Computed values

Compound  Method  Remark  Material density [g/cm³]  Mean coordination number ⟨r⟩  Mean bond distance [Å]  Formation energy [eV per atom]
non-crystalline copper-lanthanum (73 at.% Cu and 27 at.% La)  r²SCAN  a learned potential made the glass  7.477  11.2  2.905  -0.0941